Simulation summary

crystal & symmetry & case & theory & result \\
\hline
CoSbTe & Pmn2₁ & in the IrSbTe lattice & r²SCAN & 589 nm reflectivity 55.31 %; n(589 nm) 4.697; imaginary refractive index (589 nm) 3.096; n(193 nm) 1.284; imaginary refractive index (193 nm) 1.923 \\
ordered SnS₀.₂Se₀.₈ & C2/m & 3 GPa & TASK & 589 nm reflectivity 56.00 %; n(589 nm) 5.090; imaginary refractive index (589 nm) 3.030; n(193 nm) 0.928; imaginary refractive index (193 nm) 1.891 \\
SrPbZn₂O₂S₂ & P3m1 & - & HSE06+BSE & 589 nm reflectivity 20.57 %; n(589 nm) 2.660 \\
L12 Pd₃Sn & - & +3% biaxial strain parallel to (111), zero out-of-plane strain & AK13 & 589 nm reflectivity 67.28 %; n(589 nm) 2.623; imaginary refractive index (589 nm) 4.352; n(193 nm) 1.187; imaginary refractive index (193 nm) 1.645 \\